Relaxed structures from a DFT study of the reaction N-H* + N-Ti(OiPr)3* → (N)2Ti(OiPr)2* + iPrOH (later ligand exchange; following N-H* + Ti(OiPr)4 → N-Ti(OiPr)3* + iPrOH; the grafted Ti is bonded to one NH of the surface) on β-Si3N4(0001) with 6.0 NH2 and 6.0 NH per nm²

They can include metastable forms, forms that only their symmetry keeps from distorting, and reference structures, such as a clean host or a free molecule. Many lattices were held, and may come from another functional. Learned potentials proposed many of the starting structures, and made any amorphous part.

A slab (6 C, 57 H, 69 N, 2 O, 45 Si and 1 Ti atoms), relaxed in r2SCAN+rVV10 with the first 60 atoms held:
180
Lattice="13.1581 0 0 -6.5791 11.3953 0 0 0 27.5" pbc="T T F"
H 10.907 0.976 6
H 6.859 1.361 6
H 1.971 1.461 6
H 4.328 4.775 6
H 0.28 5.159 6
H 8.55 5.26 6
H -2.251 8.573 6
H 6.859 8.958 6
H 1.971 9.058 6
H 4.546 1.866 6.36
H -0.657 2.727 6.36
H 9.268 3.005 6.359
H -2.033 5.664 6.36
H 5.922 6.525 6.36
H 2.69 6.803 6.359
H 4.546 9.463 6.36
H -0.657 10.323 6.36
H -3.89 10.602 6.359
N 8.772 0 7.197
Si 10.487 0.212 7.197
Si 7.731 1.378 7.197
Si 1.52 2.207 7.197
N -0.203 2.392 7.197
N 4.609 2.426 7.197
N 8.752 2.779 7.197
N 2.193 3.798 7.197
Si 3.908 4.011 7.197
Si 1.152 5.177 7.197
Si 8.099 6.006 7.197
N -1.97 6.225 7.197
N 6.376 6.19 7.197
N 2.173 6.577 7.197
N -4.386 7.597 7.197
Si -2.672 7.809 7.197
Si 7.731 8.975 7.197
Si 1.52 9.804 7.197
N -0.203 9.989 7.197
N 4.609 10.023 7.197
N -4.406 10.375 7.197
N 4.386 0 8.649
N 10.985 1.02 8.649
N 1.97 1.372 8.649
N 6.782 1.406 8.649
Si 5.059 1.591 8.649
Si -1.152 2.42 8.649
Si 9.251 3.586 8.649
N -2.193 3.798 8.649
N 4.406 4.818 8.649
N 0.203 5.205 8.649
N 8.549 5.171 8.649
Si -1.52 5.39 8.649
Si 5.427 6.218 8.649
Si 2.672 7.384 8.649
N 4.386 7.597 8.649
N -2.173 8.617 8.649
N 1.97 8.969 8.649
N 6.782 9.003 8.649
Si 5.059 9.188 8.649
Si -1.152 10.017 8.649
Si -3.908 11.183 8.649
N 8.774 0.005 10.11
Si 10.491 0.203 10.091
Si 7.74 1.392 10.096
Si 1.512 2.205 10.101
N -0.21 2.4 10.084
N 4.611 2.403 10.093
N 8.756 2.799 10.095
N 2.195 3.796 10.127
Si 3.915 3.995 10.105
Si 1.16 5.184 10.1
Si 8.084 6.011 10.102
N -1.962 6.215 10.095
N 6.356 6.198 10.102
N 2.185 6.587 10.098
N -4.389 7.603 10.139
Si -2.665 7.8 10.105
Si 7.731 8.99 10.101
Si 1.51 9.81 10.094
N -0.217 9.98 10.1
N 4.61 10.008 10.1
N -4.4 10.387 10.099
N 10.997 1.025 11.522
N 6.791 1.408 11.541
Si 5.074 1.558 11.543
Si -1.153 2.424 11.54
N 1.98 8.988 11.534
N 1.962 1.367 11.553
Si 9.245 3.609 11.556
N -2.193 3.805 11.647
N 4.409 4.792 11.56
N 0.216 5.213 11.551
N 8.54 5.188 11.555
Si -1.502 5.391 11.557
Si 5.407 6.201 11.563
Si 2.656 7.404 11.559
N -2.166 8.592 11.567
N 6.774 9.016 11.553
Si 5.049 9.204 11.582
Si -1.135 9.982 11.58
Si -3.911 11.185 11.566
N 4.378 7.599 11.696
N -2.185 11.361 11.665
N -0.135 2.436 12.913
N 4.566 2.408 12.919
N 8.728 2.754 12.941
N 6.43 6.222 12.93
N -2.021 6.251 12.945
N 2.148 6.521 12.933
Si 10.489 0.263 12.983
Si 7.72 1.372 13.002
Si 1.557 2.212 13.013
Si 3.926 3.979 13.031
Si 1.148 5.144 13.013
Si 8.116 6 13.024
Si -2.687 7.821 13.027
Si 7.704 8.942 12.998
Si 1.606 9.818 13.017
N -0.11 9.967 12.969
N 4.548 10.058 12.983
N -4.441 10.318 12.957
N 8.791 0.034 13.108
N 2.212 3.801 13.161
N 8.759 7.596 13.194
H 4.166 1.781 13.616
H 9.5 2.668 13.61
H -0.468 3.127 13.588
H -2.427 5.609 13.626
H -3.672 10.247 13.627
H -0.435 10.674 13.634
H 2.763 6.676 13.726
H 5.958 6.553 13.764
N 10.924 1.235 14.343
N 6.737 1.247 14.415
N 2.111 1.399 14.426
H 11.912 1.452 14.4
N 0.142 5.051 14.412
N 8.656 5.181 14.441
N -2.263 8.739 14.427
N 2.297 9.037 14.392
N 6.643 8.978 14.434
H 5.572 4.484 14.513
N 4.56 4.571 14.511
H 1.833 0.449 14.612
H 6.046 1.961 14.605
H 8.396 4.214 14.572
H -0.522 5.794 14.578
H -1.287 8.97 14.556
Ti 4.221 9.092 14.649
H 1.791 8.226 14.732
H 4.354 5.526 14.792
H 6.651 9.915 14.838
H 10.627 0.797 15.204
H 7 8.352 15.152
H 7.232 0.966 15.252
H 2.2 1.961 15.261
H 0.61 4.759 15.259
H 8.634 5.71 15.302
O 4.322 7.333 15.32
H -2.693 8.428 15.289
H 1.956 6.355 16.096
O 4.515 10.176 16.081
H 3.171 5.133 16.517
H 9.22 0.762 16.661
C 3.865 7.187 16.672
H 1.989 10.508 16.66
C 2.782 6.122 16.774
H 3.408 8.135 16.997
H 11.681 1.123 17.233
H 5.542 5.966 17.236
C 2.631 11.206 17.204
C 4.038 10.638 17.331
H 5.787 7.71 17.499
C 5.06 6.894 17.56
H 2.386 6.096 17.794
C 11.608 0.251 17.891
H 4.001 9.775 18.017
H 6.021 11.199 17.98
H 2.207 11.392 18.195
H 4.756 6.78 18.605
H 11.29 0.592 18.88

A slab (6 C, 57 H, 69 N, 2 O, 45 Si and 1 Ti atoms), relaxed in r2SCAN+rVV10 with the first 60 atoms held:
180
Lattice="13.1581 0 0 -6.5791 11.3953 0 0 0 27.5" pbc="T T F"
H 10.907 0.976 6
H 6.859 1.361 6
H 1.971 1.461 6
H 4.328 4.775 6
H 0.28 5.159 6
H 8.55 5.26 6
H -2.251 8.573 6
H 6.859 8.958 6
H 1.971 9.058 6
H 4.546 1.866 6.36
H -0.657 2.727 6.36
H 9.269 3.005 6.359
H -2.033 5.664 6.36
H 5.922 6.525 6.36
H 2.689 6.803 6.359
H 4.546 9.463 6.36
H -0.657 10.323 6.36
H -3.89 10.602 6.359
N 8.772 0 7.197
Si 10.487 0.212 7.197
Si 7.731 1.379 7.197
Si 1.52 2.207 7.197
N -0.203 2.392 7.197
N 4.609 2.426 7.197
N 8.752 2.779 7.197
N 2.193 3.798 7.197
Si 3.908 4.011 7.197
Si 1.152 5.177 7.197
Si 8.099 6.006 7.197
N -1.97 6.225 7.197
N 6.376 6.191 7.197
N 2.173 6.577 7.197
N -4.386 7.597 7.197
Si -2.672 7.809 7.197
Si 7.731 8.975 7.197
Si 1.52 9.804 7.197
N -0.203 9.989 7.197
N 4.609 10.023 7.197
N -4.406 10.375 7.197
N 4.386 0 8.649
N 10.985 1.02 8.649
N 1.97 1.372 8.649
N 6.783 1.406 8.649
Si 5.059 1.591 8.649
Si -1.152 2.42 8.649
Si 9.251 3.586 8.649
N -2.193 3.799 8.649
N 4.406 4.818 8.649
N 0.203 5.205 8.649
N 8.549 5.171 8.649
Si -1.52 5.389 8.649
Si 5.427 6.218 8.649
Si 2.672 7.384 8.649
N 4.386 7.597 8.649
N -2.173 8.617 8.649
N 1.97 8.969 8.649
N 6.782 9.003 8.649
Si 5.059 9.188 8.649
Si -1.152 10.017 8.649
Si -3.908 11.183 8.649
N 8.768 -0.001 10.142
Si 10.488 0.203 10.101
Si 7.737 1.393 10.101
Si 1.504 2.207 10.103
N -0.221 2.391 10.099
N 4.615 2.413 10.091
N 8.761 2.792 10.095
N 2.19 3.798 10.128
Si 3.91 3.998 10.099
Si 1.158 5.19 10.104
Si 8.084 6.004 10.102
N -1.96 6.212 10.094
N 6.359 6.185 10.095
N 2.18 6.592 10.098
N -4.383 7.592 10.124
Si -2.665 7.795 10.1
Si 7.745 8.983 10.094
Si 1.503 9.803 10.105
N -0.221 9.986 10.097
N 4.617 10.015 10.084
N -4.398 10.39 10.094
N 6.801 8.999 11.541
Si 5.085 9.172 11.525
N 10.974 1.018 11.553
N 1.942 1.377 11.56
N 6.791 1.423 11.551
Si 5.068 1.586 11.553
Si -1.165 2.412 11.562
Si 9.253 3.603 11.555
N -2.189 3.804 11.647
N 4.398 4.802 11.554
N 0.216 5.221 11.559
N 8.53 5.172 11.556
Si -1.502 5.391 11.557
Si 5.412 6.199 11.556
Si 2.664 7.401 11.563
N 4.386 7.593 11.646
N -2.176 8.598 11.556
N 1.952 8.974 11.56
Si -1.169 10 11.559
Si -3.917 11.201 11.557
N -2.196 11.393 11.648
N 4.528 2.452 12.92
N 8.769 2.715 12.931
N 6.417 6.206 12.938
N -2.016 6.255 12.937
N -0.17 9.99 12.947
N 4.591 10.062 12.882
N -4.413 10.322 12.935
Si 10.494 0.231 13.014
Si 7.704 1.381 13.021
Si 1.515 2.205 13.027
N -0.188 2.375 12.963
Si 3.871 4.024 13.011
Si 1.13 5.176 13.031
Si 8.114 6.001 13.02
N 2.156 6.548 12.956
Si -2.687 7.823 13.021
Si 7.721 8.957 13.007
Si 1.521 9.781 13.035
N 2.167 3.802 13.177
N 8.765 7.593 13.179
N 2.176 11.392 13.207
H 4.118 1.818 13.607
H -2.407 5.619 13.632
H 6.076 6.885 13.62
H 4.3 9.423 13.616
H -3.662 10.281 13.625
H -0.503 10.668 13.636
H 9.483 2.706 13.657
H -0.55 3 13.682
H 2.901 6.508 13.652
N 2.098 1.383 14.431
N 6.677 1.355 14.39
H 5.994 2.099 14.442
N 4.321 4.918 14.42
N 0.136 5.105 14.442
N 8.669 5.171 14.429
N -2.257 8.721 14.434
N 6.719 8.893 14.417
N 2.121 9.247 14.542
H 1.776 0.434 14.571
N 10.682 0.765 14.627
H 8.336 4.23 14.589
H 5.304 5.11 14.555
H -0.488 5.883 14.608
H -1.275 8.913 14.586
H 6.117 9.684 14.61
H 2.039 8.3 14.886
H 11.607 0.927 15.013
H 7.164 1.207 15.269
H 2.02 1.923 15.283
H 3.885 4.601 15.277
H 0.64 4.859 15.285
H 8.639 5.719 15.279
H -2.704 8.394 15.281
H 7.22 8.612 15.25
Ti 2.875 10.805 15.47
H 4.572 7.564 15.614
H -0.291 10.755 16.378
O 8.168 0.15 16.544
O 3.978 9.942 16.579
C 4.435 7.594 16.697
H 3.398 7.329 16.93
H 5.812 9.208 17.036
H 5.091 6.842 17.148
C 4.754 8.976 17.243
C 0.422 11.032 17.172
H 6.156 1.613 17.398
H 1.191 9.02 17.375
C 6.391 0.743 18.017
C 0.745 9.8 17.999
H 5.47 0.402 18.498
H -0.165 9.398 18.455
C 4.523 9.075 18.743
H 7.098 1.052 18.793
H 1.45 10.056 18.795
H 3.492 8.807 18.984
H 4.709 10.093 19.093
H 5.192 8.394 19.276
